DFT results

Crystal & Space group & Case & Method & Remark & Result \\
\hline
hexagonal Hg$_2$Na & P6/mmm & r2SCAN structure & r²SCAN + Boltzmann transport with a constant mean free path & this method missed its lab check; the lattice has imaginary phonons at 295 K in one or more functionals; the bands' parts of the mean Hall coefficient nearly cancel, so unequal scattering could change even its sign & apparent carrier density from the size of the mean Hall coefficient at 295 K 18.6 ×10²² cm⁻³; Hall mobility at 295 K per nm of mean free path 0.252 cm²/(V s) \\
Ba + Hg system (two neutral atoms in free space) & - & lowest electronic state found, head-on collision, by centre-of-mass energy & scalar-relativistic Hartree-Fock & not checked against measurements & distance of closest approach (at 1000 eV) 0.789 Å; distance of closest approach (at 3000 eV) 0.579 Å \\
carbon-doped oxide (SiCOH) with one CH3 per Si (amorphous Si$_{22}$C$_{22}$O$_{33}$H$_{66}$ model) & - & one CH4 molecule, at one cell's bottleneck, centred 1.76 Å from the nearest atom of the undisturbed glass, closest contact H to H 2.08 Å & r²SCAN+rVV10 & the glass is a bond-switching model; the gas only turns or shifts at the saddle; a lower path may be missing; the top is approximate, as no saddle converged & length of the hop over the barrier 0.1 Å; largest net move of an atom of the glass in the hop over the barrier 0.2 Å; barrier of that single hop from its shallower side (at coarser settings) 0.78 eV; barrier of that single hop from its deeper side (at coarser settings) 0.79 eV \\
gas-phase reaction CH2CO → CH2 + CO & - & - & rev-vdW-DF2//PBE0-D3(BJ) & not checked against measurements & reaction enthalpy at 298 K 369.7 kJ/mol \\
clean Mo(110) surface & - & tetrakis(dimethylamido)hafnium adsorbed on a full inhibitor layer of butanal (bound by butanal → C4H7O* + ½ H2; 5.9 per nm²), 1.54 nm² cell, gas at 10 Pa & transition-state theory on optB88-vdW//r²SCAN+rVV10 & not checked against measurements; with estimated vibrations & log10 of the equilibrium fractional coverage by the intact molecule, ignoring reactions (250 °C) -8.6 \\
gaseous Ta(OEt)5 & - & name: pentaethoxotantalum & r²SCAN-D4//ωB97X-D3(BJ) & not checked against measurements & vertical ionization energy 8.50 eV; adiabatic ionization energy 7.83 eV \\
Cu & Fm-3m & Si on Cu's site & PBEsol & this method missed its lab check & relaxation volume 0.8 Å³; slope of the formation energy with tensile biaxial strain in the (111) plane -11 meV/%; slope of the formation energy with tensile strain under uniaxial stress along [100] -2 meV/% \\
clean Ru(0001) surface & - & reaction Hf(NMe2)4 → C8H23HfN4* + H* (by C-H scission; Hf(NMe2)4 = tetrakis(dimethylamido)hafnium) at a full inhibitor layer of N,N-dimethylaniline (bound by PhNMe2 → C8H10N* + ½ H2; 1.9 per nm²), less one molecule per cell,, 1.57 nm² cell & rev-vdW-DF2//r²SCAN+rVV10 & not checked against measurements & transition-state energy (relative to the separated reactants) -1.49 eV; activation barrier (from the adsorbed state) 0.36 eV; shift of the transition-state energy by the inhibitor (inhibited less uninhibited surface, each at its best site) 1.35 eV; reaction energy (from the separated reactants to the adsorbed products) -2.10 eV \\
In-Ga-Zn oxide (amorphous, 2:1:1 metal atomic ratio) & - & O atom (bonded to 2 In and 2 Ga; 3.88 Å from the defect) at interstitial H (charge -1; as a hydroxyl; nearest metals In at 2.8 Å, In at 2.8 Å, In at 2.9 Å, In at 3.0 Å and In at 3.1 Å) & r2SCAN & not checked against measurements; a learned potential made the glass; it may ionize in a larger cell; metals trap two of the electrons, and in HSE06 such forms are almost never as stable as charge +1; includes a lasting rearrangement of the glass; without the cell's charged background, about 0.2 eV higher per unit of positive charge; with the core hole its sign may differ & initial-state O 1s binding-energy shift (relative to its element's mean in the defect-free film) 0.07 eV; initial-state O 1s binding-energy shift (relative to the same atom without the defect) 0.18 eV \\
Ge(001)-(2×1):H surface (termination intact outside the sites involved) & - & band of the umbrella of SiH3 bonded to Ge (2 modes per cell) at the reacting site after the step Si2H6(g) → SiH3* + SiH3* (at the two atoms of one dimer (bare Ge and bare Ge)), 2.6 nm² cell & r²SCAN+rVV10 & not checked against measurements; this method's intensities are noisy on Si and Ge, and weak ones by twofold or more; the product may have lower forms & infrared intensity (per cell, field normal to the surface) 210 km/mol \\
hexagonal vanadium disilicide (VSi$_2$) & P6$_2$22 & freestanding [0001]-oriented nanowire, 0.48 nm in diameter,, 9 atoms per repeat, as V3Si6 & r2SCAN & partly reconstructed from the ideal cut; magnetic here, unlike the bulk, perhaps spuriously; functionals differ widely on its moments; a lower magnetic state may have been missed & density of states at the Fermi level 0.388 states/(eV atom) \\
beta-Si$_3$N$_4$ (0001) with 6.0 OH and 6.0 NH groups per nm² & - & inhibitor layer of butanal (bound by butanal + H* → C4H9O*), 1.50 nm² cell & rev-vdW-DF2//r²SCAN+rVV10 & r2SCAN+rVV10 missed its lab check on layers' densities and losses; the slab has a lower form; this layer may not form & saturation coverage (until sites run out or further molecules gain over 0.5 eV less than the first) 6.0 molecules per nm² \\
(101) face of α-cristobalite (SiO$_2$) bearing 4.9 single silanol groups per square nanometre & - & ordered monolayer of the aminosilane C16H37NSi (O-H* + R-SiMe2(NMe2) → O-SiMe2R* + HNMe2, R = dodecyl), 2.45 molecules per nm², 2 per cell & rev-vdW-DF2 & not checked against measurements & reaction energy per molecule (from the uncoated surface and the gas, negative if favourable) -1.53 eV; reaction energy per area (from the uncoated surface and the gas, negative if favourable) -3.8 eV/nm² \\
cubic yttrium oxide & - & Ta on the Y site (TaY), on the 24d site with 6 O neighbours at a mean 2.28 Å & HSE06 & - & distance from the Ta atom to its nearest neighbour, O (charge -1) 1.96 Å; displacement of the Ta atom from the lattice site (charge -1) 0.61 Å \\
amorphous-phase Al$_2$O$_3$ & - & reaction Al-O + H2S → Al-SH + H-O of one molecule with one Al-O bond, mean over 3 typical bonds & PBE0-D3(BJ) on r²SCAN+rVV10 geometries & the same calculation in r2SCAN+rVV10 missed its lab check on reaction energies; a learned potential made the glass; the search is unsure in glasses with a metal; many such bonds gave no path; at some sites the attacked bond doesn't fully break; at some sites it includes a lasting rearrangement of the glass & reaction energy (from the free gas and the empty glass, negative if favourable) 2.82 eV \\
a-TiO$_2$ (4.1 OH/nm²) & - & H2 adsorbed on a full inhibitor layer of butylphosphonic acid (bound by BuPO3H2 + OH* → PC4H10O3* + H2O; 3.4 per nm²), 1.46 nm² cell & transition-state theory on rev-vdW-DF2//r²SCAN+rVV10 & r2SCAN+rVV10 missed its lab check on layers' densities and losses; one patch of a glass that a learned potential made & Arrhenius activation energy of molecular desorption (250 °C) 0.01 eV; log10 of the rate constant of molecular desorption in s⁻¹ (150 °C) 12.0; log10 of the rate constant of molecular desorption in s⁻¹ (250 °C) 12.0; log10 of the rate constant of molecular desorption in s⁻¹ (350 °C) 12.0; log10 of the rate constant of molecular desorption in s⁻¹ (450 °C) 12.0 \\
Cl loss from adsorbed SiH$_2$Cl$_2$ to give SiH$_2$Cl* and Cl* on Co/Si-terminated CoSi(100) with 20.5 atoms/nm² of predeposited Co & - & 1.17 nm² cell & harmonic transition-state theory on optB88-vdW//rev-vdW-DF2 & the same calculation in rev-vdW-DF2 missed its lab check on clean surfaces' barriers; the saddle is mainly another motion than the bond's breaking; further bonds break past the saddle & log10 of the reaction probability per collision from the gas (300 °C) 0.0 \\
TS2 (GeH$_2$(OH)-SnH$_3$ + HF, Ge–Sn cleavage, GeSn cluster model, aq.) & - & 3 further explicit waters, etchant at 1 mol/L, associative path; at this point: Ge-Sn breaks and H transfer & ωB97M-V/SMD//B3LYP-D4 & - & Ge-Sn Wiberg bond order (bond to the leaving group) 0.14; intrinsic atomic orbital charge on the central Ge 1.21 e; intrinsic atomic orbital charge on the leaving Sn -0.12 e \\
second TS on the Si-N cleavage pathway for the reaction between HF$_2$⁻ and the silicon nitride model cluster Si(NH$_2$)(OH)$_2$-NH$_2$ (solvent: water) & - & 3 further explicit waters, etchant at 1 mol/L, associative path; at this point: Si-N breaks & B3LYP-D4/C-PCM & - & Si-N distance (bond to the leaving group) 2.741 Å; magnitude of the imaginary frequency 87 cm-1 \\
Se-for-Ge substitution in suspended single-layer GeSe with puckered (phosphorene-like) structure & - & - & HSE06 & the same atoms are lower as another defect; such sites, shapes and spins missed their lab check & net spin moment (charge +2) 0.0 μB; net spin moment (charge +1) 1 μB; net spin moment (charge 0) 0.0 μB; net spin moment (charge -1) 1 μB; net spin moment (charge -2) 0.0 μB \\
reactant-side complex of the vapor-phase reaction between HF and Si(O)(OSiH$_3$)$_2$ that produces SiF(OH)(OSiH$_3$)$_2$ & - & singlet; second reactant: a molecular model of a silanone, which is an Si=O; surface modeled: silica & PW6B95-D3(BJ)//ωB97X-D3(BJ) & not checked against measurements & enthalpy at 298 K relative to the separated reactants -55.1 kJ/mol \\
the reaction Ta((CH3)3CN)(N(CH3)2)* → Ta((CH3)3CN)* + N(CH3)2* on Si-terminated TaSi2(10-12) & - & - & r²SCAN+rVV10//rev-vdW-DF2 & this method puts whole depositions too far uphill & reaction energy (each species adsorbed separately) 0.22 eV \\
CuAu-type GaInAs$_2$ & - & arsenic–indium divacancy (VAs–VIn), In and Ga in alternate (001) planes (the real alloy is mostly random), charge 0, atom: As with 2 Ga at 2.44 to 2.46 Å and 1 In at 2.60 Å, 2.2 Å from the defect & r2SCAN & - & Bader charge of As (ground state) -0.53 e; change in the Bader charge of As (from the perfect crystal) 0.16 e \\
bare W(110) & - & surface W atom (bonded to 10 W, and to Cl of the adsorbate; level with the adsorbate-free surface's top heavy atom; one of 7 alike) beside the adsorbed product of the step MoOCl4 → MoOCl3* + Cl*, coverage 0.88 per nm² & PBEsol ΔSCF on r²SCAN+rVV10 geometries & its lab check passed, but had no case like this; not fully relaxed in its magnetic state; the product may have lower forms & core-level W 4f7/2 binding energy (from the Fermi level, calibrated to one measured line) 31.24 eV; core-level W 4f7/2 binding-energy shift (relative to the substrate's own line) -0.15 eV \\
amorphous Si$_2$N$_2$O surface terminated with 1.7 NH$_2$, 3.4 OH and 3.4 NH groups per nm² & - & butanethiol adsorbed, 1.18 nm² cell & rev-vdW-DF2//r²SCAN+rVV10 & not checked against measurements; one patch of a glass that a learned potential made; the slab has a lower form & molecular adsorption energy (negative if bound) -0.67 eV \\
clean Pt(111) surface & - & reaction Mo(C6H6)2 → C12H11Mo* + H* (by C-H scission), 1.07 nm² cell, gas at 10 Pa & transition-state theory on optB88-vdW//r²SCAN+rVV10 & r2SCAN+rVV10 missed its lab check on sticking probabilities; assumes that the H is carried off; crowded by its periodic images; its electronic state is in doubt; the adsorbed molecule has a nearly broken bond & log10 of the net rate per site in s⁻¹, ignoring competing reactions (150 °C) -1.6; log10 of the net rate per site in s⁻¹, ignoring competing reactions (250 °C) 1.4; log10 of the net rate per site in s⁻¹, ignoring competing reactions (350 °C) 3.3; log10 of the net rate per site in s⁻¹, ignoring competing reactions (450 °C) 4.0 \\
a-Y$_2$O$_3$/a-SiO$_2$ stack & - & model's 37 O atoms bonded to four Y in the amorphous Y2O3 in a stack & PBEsol on HSE06 geometries & atoms' shifts narrowly missed their lab check; one small model of the interface & mean initial-state O 1s binding-energy shift (relative to the mean line inside the amorphous Y2O3) 0.07 eV; lowest initial-state O 1s binding-energy shift (relative to the mean line inside the amorphous Y2O3) -0.26 eV; highest initial-state O 1s binding-energy shift (relative to the mean line inside the amorphous Y2O3) 0.45 eV \\
the aqueous oxidation of the Ge-H bond of Ge(GeH3)2(OH)-H (a cluster model of germanium) by H2O2 & - & 3 further explicit waters, etchant at 1 mol/L, one-step oxidation & ωB97M-V/SMD//B3LYP-D4 & this method missed its lab check; B3LYP-D4 and ωB97M-V disagree, so the saddle may be misplaced; probably too high, as this functional overestimates saddles with a long O-O bond; ωB97M-V's barriers for Ge and SiGe are far above those from measured etch rates & Gibbs energy barrier at 25 °C (largest rise from the reactants or any minimum reached first) 153.7 kJ/mol; log10 of the Eyring rate per bond in s⁻¹ (25 °C, 1 mol/L of etchant) -14.1; log10 of the second-order Eyring rate constant per bond in L mol⁻¹ s⁻¹ (25 °C, dilute limit) -14.1 \\
amorphous indium zinc oxide with an atomic In:Zn ratio of 5:1 & - & In atom (bonded to 5 O at 2.03 to 2.43 Å), defect-free, quenched sample 1 & HSE06 on r²SCAN geometries & such values missed their lab check, which had only other elements; a learned potential made the glass & quadrupole coupling C_Q of ¹¹⁵In 247 MHz \\
elementary step SiBrCH$_3$* + * → CH$_3$* + SiBr* on Si-terminated TiSi$_2$(111) in the C54 phase & - & - & harmonic transition-state theory on r²SCAN+rVV10//rev-vdW-DF2 & the same calculation in rev-vdW-DF2 missed its lab check on barriers & log10 of the forward rate constant in s⁻¹ (200 °C) -2.9; log10 of the forward rate constant in s⁻¹ (300 °C) -0.2; log10 of the forward rate constant in s⁻¹ (400 °C) 1.8 \\
cubic cobalt disilicide (CoSi$_2$) & Fm$\bar{3}$m & fluorite-type structure, in tension along [111], other stresses relaxed & PBEsol & the same calculation in r2SCAN missed its lab check; in r2SCAN an instability sets in before the peak & ideal tensile strength (first peak of the true stress) 34.5 GPa \\
Cr + Hf system (two neutral atoms in free space) & - & lowest electronic state found, spin-unrestricted & scalar-relativistic r²SCAN & - & net number of unpaired spins (0.7 Å apart) 0.00; net number of unpaired spins (0.8 Å apart) 0.00; net number of unpaired spins (0.9 Å apart) 0.00; net number of unpaired spins (1 Å apart) 0.00; net number of unpaired spins (1.1 Å apart) 0.00; net number of unpaired spins (1.2 Å apart) 0.00 \\